First-principles data

Within r²SCAN, a neutral Zr-on-Al antisite (Zr_{Al}) in L12 Al₃Zr (32-atom cell, Al-rich growth conditions) is found to have a defect formation energy of 2.57 eV.
A neutral Mo vacancy (next to 4 S and 2 Se) in TiMo3S7Se (space group Pm) (24-atom cell) was studied in LDA (remark: doubtful: the cell, or its vacuum, may be too small for this result), where its DOS within ~0.4 eV of EF equals 0.494 states/eV per atom.
a (101̄0)-oriented Zr₆CO₂ surface (space group #162) (14.6 Å thick) was studied in LDA, where its vacuum work function equals 3.32 eV.
Sr replacing Ba (Sr_{Ba}) in Cu₆Ba₂P₃ (space group #189) (1 in every 6 substituted) was studied in PET-MAD-S 1.6 (machine-learned potential), where its substitutional energy equals 0.16 eV.
Within SevenNet-0 (machine-learned potential), BiBa₂SbO₆ (space group #148) is found to have a formation energy of -2.09 eV atom⁻¹.
Within SevenNet-0 (machine-learned potential), Co₉Ir (space group #187) is found to have a bulk modulus of 197 GPa.
Within r2SCAN+rVV10+SOC, a (112̄0)-oriented Pb₃MgS₄ surface (space group #166) (6.1 Å thick) (remark: doubtful: it includes the strain energy of another functional's geometry) is found to have a surface energy γ of 0.68 J m⁻².
Li₂RbCsBr₄ (space group #44) was studied in PET-OMAD-S (machine-learned potential), where its Hill shear modulus equals 7.18 GPa, its Hill Young's modulus EH equals 18.75 GPa, its highest Gamma-point phonon wavenumber of the calculated cell equals 365.0 cm-1, its energy of mixing ΔE_mix (reference states: RbLiBr₂ and CsLiBr₂, both in space group Immm) equals 2.334 meV per atom, its isotropic Poisson ratio (VRH) equals 0.306 and its polycrystalline longitudinal sound velocity equals 2.671 km/s.
Within LDA, a (101)-oriented Mo₃VTa₂ surface (space group #123) (9.0 Å thick) is found to have a vacuum work function of 3.61 eV.
Within GGA-PBEsol, a neutral vacancy on the B sublattice (V_{B}) in Pt₆YB₂ (space group #191) (54-atom supercell, referenced to the pure elements) is found to have a defect formation energy of 1.53 eV.
The (100) surface of VBiO3 (space group Pnma) (5.6 Å film) was studied in HSE12 (remark: doubtful: this k-mesh is coarse for a metal), where its ionisation energy equals 4.19 eV.
a (110)-oriented MnNb₄Ta₃ surface (space group #123) (11.3 Å thick) was studied in r²SCAN, where its mean NN distance equals 2.697 Å, its slab thickness between the outermost nuclei equals 9.226 Å and its min. internuclear distance equals 2.448 Å.